Computed values

compound	symmetry	system	method	remark	result
HfSiO4	I4_1/amd	Zn_Hf, global-minimum configuration found for each charge state	r2SCAN	not checked against measurements	lowest eigenvalue of the elastic dipole tensor in charge state -2, with the Fermi level at the VBM (positive for lattice expansion) 1.6 eV; elastic dipole P_mid (intermediate eigenvalue, positive for outward expansion of the crystal), charge -2, E_F = VBM 1.6 eV; largest principal value of the elastic dipole tensor in charge state -2 with the Fermi level at the VBM (positive for lattice expansion) 9.3 eV
Pt	Fm-3m	V_Pt–Mg_Pt complex, ground-state configuration along the migration path	PBEsol	a rival form or path lies close; this method missed its lab check	minimum principal component of the elastic dipole tensor (positive = expansive) -12.9 eV; second-largest principal component of the elastic dipole tensor (positive if the defect expands the lattice) -12.6 eV; largest principal value of the elastic dipole tensor (positive for lattice expansion) -12.6 eV
3C-SiC	F-43m	F on C's site, in its lowest form at each charge	HSE06	not checked against measurements	lowest eigenvalue of the elastic dipole tensor in charge state +1, with the Fermi level at the VBM (positive for lattice expansion) -4.7 eV; elastic dipole P_mid (intermediate eigenvalue, positive for outward expansion of the crystal), charge +1, E_F = VBM 6.3 eV; largest principal value of the elastic dipole tensor in charge state +1 with the Fermi level at the VBM (positive for lattice expansion) 16.8 eV
theta-Al2O3	C2/m	V_Al–N_O complex, global-minimum configuration found for each charge state	DD-r2SCAN	the supercell may bias an open shell's anisotropy; not checked against measurements	P_min (q = 0), lowest principal value of the elastic dipole tensor P_ij (P > 0 for expansion) -3.1 eV; intermediate eigenvalue of the elastic dipole tensor in charge state 0 (positive for lattice expansion) -2.7 eV; largest principal value of the elastic dipole tensor in charge state 0 (positive for lattice expansion) 18.9 eV
polar orthorhombic HfO2	Pca2_1	F_O, global-minimum configuration found for each charge state	HSE06	not checked against measurements	lowest eigenvalue of the elastic dipole tensor in charge state -1, with the Fermi level at the VBM (positive for lattice expansion) -1.4 eV; elastic dipole P_mid (intermediate eigenvalue, positive for outward expansion of the crystal), charge -1, E_F = VBM 4.6 eV; largest principal value of the elastic dipole tensor in charge state -1 with the Fermi level at the VBM (positive for lattice expansion) 15.7 eV
bixbyite In2O3	Ia-3	V_In–La_In complex, ground-state configuration along the migration path	PBEsol	a rival form or path lies close; not checked against measurements	lowest eigenvalue of the elastic dipole tensor in charge state -3, with the Fermi level at the VBM (positive for lattice expansion) 13.3 eV; elastic dipole P_mid (intermediate eigenvalue, positive for outward expansion of the crystal), charge -3, E_F = VBM 20.0 eV; largest principal value of the elastic dipole tensor in charge state -3 with the Fermi level at the VBM (positive for lattice expansion) 21.9 eV
β-Si3N4	P6_3/m	H_i–C_N complex, global-minimum configuration found for each charge state	HSE06	the pair may not be bound; not checked against measurements	lowest eigenvalue of the elastic dipole tensor in charge state +2, with the Fermi level at the VBM (positive for lattice expansion) -10.0 eV; elastic dipole P_mid (intermediate eigenvalue, positive for outward expansion of the crystal), charge +2, E_F = VBM 14.0 eV; largest principal value of the elastic dipole tensor in charge state +2 with the Fermi level at the VBM (positive for lattice expansion) 14.0 eV
zinc-blende GaP	-	O_P–N_P complex, global-minimum configuration found for each charge state	r2SCAN	not checked against measurements	lowest eigenvalue of the elastic dipole tensor in charge state -1, with the Fermi level at the VBM (positive for lattice expansion) -26.7 eV; elastic dipole P_mid (intermediate eigenvalue, positive for outward expansion of the crystal), charge -1, E_F = VBM -21.8 eV; largest principal value of the elastic dipole tensor in charge state -1 with the Fermi level at the VBM (positive for lattice expansion) -9.4 eV
bcc Mo	-	H_i, ground-state configuration along the migration path	RPBE	the same calculation in PBEsol missed its lab check	minimum principal component of the elastic dipole tensor (positive = expansive) 4.5 eV; second-largest principal component of the elastic dipole tensor (positive if the defect expands the lattice) 4.9 eV; largest principal value of the elastic dipole tensor (positive for lattice expansion) 4.9 eV
alpha-GaN	-	Li_i–B_Ga complex, global-minimum configuration found for each charge state	HSE06	not checked against measurements	lowest eigenvalue of the elastic dipole tensor in charge state +1, with the Fermi level at the VBM (positive for lattice expansion) -13.1 eV; elastic dipole P_mid (intermediate eigenvalue, positive for outward expansion of the crystal), charge +1, E_F = VBM -9.1 eV; largest principal value of the elastic dipole tensor in charge state +1 with the Fermi level at the VBM (positive for lattice expansion) -8.6 eV
diamond cubic Si	Fd-3m	interstitial N, in its lowest form at each charge	r2SCAN	-	lowest eigenvalue of the elastic dipole tensor in charge state +1, with the Fermi level at the VBM (positive for lattice expansion) -8.2 eV; elastic dipole P_mid (intermediate eigenvalue, positive for outward expansion of the crystal), charge +1, E_F = VBM 6.0 eV; largest principal value of the elastic dipole tensor in charge state +1 with the Fermi level at the VBM (positive for lattice expansion) 13.6 eV
diamond (C)	-	F_C, global-minimum configuration found for each charge state	DD-r2SCAN	-	lowest eigenvalue of the elastic dipole tensor in charge state -1, with the Fermi level at the VBM (positive for lattice expansion) 15.8 eV; elastic dipole P_mid (intermediate eigenvalue, positive for outward expansion of the crystal), charge -1, E_F = VBM 15.8 eV; largest principal value of the elastic dipole tensor in charge state -1 with the Fermi level at the VBM (positive for lattice expansion) 32.0 eV